formula, symmetry, system, functional, remark, result
PtGeSe, Pca21, "Pt vacancy, in the growth that favours it most", r²SCAN with HSE06 band edges, further charges may be stable, formation energy with Fermi level at valence band top (charge +4) 2.61 eV; formation energy with Fermi level at valence band top (charge +3) 2.10 eV; formation energy with Fermi level at valence band top (charge +2) 1.76 eV; formation energy with Fermi level at valence band top (charge +1) 2.21 eV; formation energy with Fermi level at valence band top (charge 0) 2.54 eV; formation energy with Fermi level at valence band top (charge -2) 4.43 eV
AgNb3O8, Ibam, "(011) surface, ending in O over O, from the bulk band edges", HSE06 hybrid DFT, -, electron affinity 5.33 eV
α-quartz silicon(IV) oxide, "P3221, No. 154", "F interstitial migration, singly negative", r2SCAN meta-GGA, -, migration barrier (along [0 0 1]) 0.28 eV; upper bound on the migration barrier (in all three dimensions) 0.34 eV
ScHf4N5, R-3m, "(0001) surface, ending in N over Hf, N, Hf, N and Hf", r2SCAN meta-GGA, -, work function 6.23 eV
cubic indium monophosphide, "F-43m, No. 216", O(P)–Zn(In) pair, r2SCAN meta-GGA, -, "lowest energy found relative to the nearest pair (charge 0, 4.9 Å apart) 0.39 eV"
Ca0.875Sr0.125V3O7, "Pnma, No. 62", configurationally random alloy, r²SCAN+U, -, mixing energy 1.3 meV/atom; interaction parameter 0.126 eV per shared site; net spin moment 0.00 μB/atom; density 3.58 g/cm³; volume above Vegard's law -0.2 %
barium aluminum oxide(001) surface, "P212121, No. 19", "Al2O3-terminated, with Al2O3 beneath, from the bulk band edges", r2SCAN meta-GGA, -, ionization energy 6.95 eV
SrMg2N2, "P-3m1, No. 164", V(N), r²SCAN with HSE06 band edges, further charges may be stable, unpaired electrons (charge +3) 0.00; unpaired electrons (charge +2) 1; unpaired electrons (charge +1) 0.00
SrOs2O8, "C2/m, No. 12", -, r²SCAN+rVV10, -, theoretical layer band gap 0.37 eV; theoretical layer least direct gap within one spin 0.43 eV; theoretical layer band gap with spin-orbit coupling 0.37 eV
Ti3PtGa2(100) surface, "P4/mmm, No. 123", "PtGa2-terminated, with 3 Ti beneath and, on the other side, terminated by 3 Ti, with PtGa2 beneath", r2SCAN meta-GGA, -, mean surface energy 2.13 J/m²; mean tensile surface stress averaged over directions 2.0 N/m
scheelite lutetium orthoniobate(001) surface, -, "terminated by 2 O, with LuNb beneath", r2SCAN meta-GGA, -, filled surface states above valence top 0.18 eV; tensile surface stress averaged over directions 1.8 N/m
ordered Hf0.5Zr0.5O2, "Pc, No. 7", "Ga(Hf)–La(Hf) pair, ordered alloy structure", r2SCAN meta-GGA, the host may rearrange around Ga_Hf–La_Hf(+1); a lower state of Ga_Hf–La_Hf(+1) may be missing; the host may rearrange around Ga_Hf–La_Hf(0), transition level above valence band (+1/0) -0.04 eV
thoreaulite (SnTa2O6), -, Ti(Ta), HSE06 hybrid DFT, -, transition level above valence band (-1/-2) 2.32 eV; transition level below conduction band (-1/-2) 0.71 eV
BaCl4, "P-1, No. 2", -, r²SCAN+rVV10, -, energy above hull 40 meV/atom; cohesive energy 3.36 eV/atom; density 3.32 g/cm³
Sc6FeTe2(10-10) surface, "P-62m, No. 189", "Sc-terminated, with Te beneath", r2SCAN meta-GGA, -, surface energy 0.79 J/m²
BaMg3TiN4, Cm, self-trapped hole, r2SCAN meta-GGA, -, trapping energy 0.18 eV; level above valence band 0.70 eV; distortion energy 0.52 eV
rock salt lead monoselenide(100) surface, "Fm-3m, No. 225", "PbSe-terminated, with PbSe beneath, from the bulk band edges", r²SCAN+rVV10, -, ionization energy 4.42 eV
Rb2Ni(H2P2O7)2·2H2O, P-1, "(010) surface, ending in half a plane of O over H and O, from the bulk band edges", r²SCAN+U, -, electron affinity 2.66 eV
GeAt4O12, "P-1, No. 2", "V(O), Wyck. 2i, x/a = 0.16, y/b = 0.24, z/c = 0.88", DD-RSH-CAM, further charges may be stable, transition level above valence band (+2/0) 1.70 eV; transition level below conduction band (+2/0) 2.40 eV
bixbyite diindium trioxide, "Ia-3, No. 206", Mo(In)–Si(In) pair, r2SCAN meta-GGA, -, "lowest energy found relative to the nearest pair (charge +4, 5.08 Å apart) 0.59 eV; lowest energy found relative to the nearest pair (charge +4, 5.13 Å apart) 0.52 eV"
PbTi3O7, "P21/m, No. 11", "V(O)^0, Wyckoff 2e, x = 0.83, y = 0.25, z = 0.94, oxygen-rich growth conditions", r2SCAN meta-GGA, -, formation energy 4.60 eV
CaSn0.267Ge0.733, "Cmcm, No. 63", configurationally random alloy, r2SCAN meta-GGA, -, mean nearest neighbour distances (Ge–Ge) 2.61 Å; mean nearest neighbour distances (Ge–Sn) 2.74 Å; mean nearest neighbour distances (Sn–Sn) 2.88 Å
sinoite (disilicon dinitride oxide), -, V(N)–H(i) pair, PBE0, v_N–H_i(0) can rearrange into a lower defect; v_N–H_i can rearrange into a lower defect; v_N can rearrange into a lower defect, binding energy (positive if they attract) (v_N(-1) + H_i(+1) → v_N–H_i(0)) 2.86 eV
rhombohedral perovskite lanthanum aluminium oxide, -, V(Al)–H(i) pair, HSE06 hybrid DFT, the host may rearrange around v_Al–H_i(+2); the host may rearrange around v_Al(+1), binding energy (positive if they attract) (v_Al(+1) + H_i(+1) → v_Al–H_i(+2)) 1.79 eV
Gd0.75In1.25O3, "Ia-3, No. 206", configurationally random alloy, r2SCAN meta-GGA, -, mean nearest neighbour distances (In–O) 2.21 Å; mean nearest neighbour distances (Gd–O) 2.30 Å
ordered Mg0.5Cd0.5Se, "P-4m2, No. 115", "Se(i), under the most favorable growth conditions for the defect", r²SCAN+rVV10 with HSE06 band edges, -, formation energy with Fermi level at valence band top (charge +2) 1.13 eV; formation energy with Fermi level at valence band top (charge +1) 1.06 eV; formation energy with Fermi level at valence band top (charge 0) 1.49 eV; formation energy with Fermi level at valence band top (charge -1) 4.47 eV; formation energy with Fermi level at valence band top (charge -2) 6.78 eV
LiSr3RuO6(01-12) surface, "R-3c, No. 167", "terminated by a half-occupied layer of LiSr, with O beneath, from the bulk band edges", HSE06 hybrid DFT, -, electron affinity 1.08 eV
NaCuZr2F11(010) surface, "P-1, No. 2", "F-terminated, with F and Zr beneath, from the bulk band edges", r2SCAN meta-GGA, -, electron affinity 6.14 eV
Sr2FeO3F, "P4/nmm, No. 129", "V(Fe)^0, Fe-rich limit", r²SCAN+U, -, formation energy 5.63 eV
Sr2RhF8(20-1) surface, "C2/m, No. 12", "F-terminated, with F and Sr beneath", r2SCAN meta-GGA, -, surface energy 0.39 J/m²
LiTaF6, R-3, "(11-26) surface, ending in half a plane of F over F, half a plane of F and LiTa", r2SCAN meta-GGA, -, surface energy 0.22 J/m²
K2Na(CO3)(HCO3)·2H2O(001) surface, "Pnma, No. 62", "H-terminated, with 2 O beneath, from the bulk band edges", r²SCAN+rVV10, -, electron affinity 1.40 eV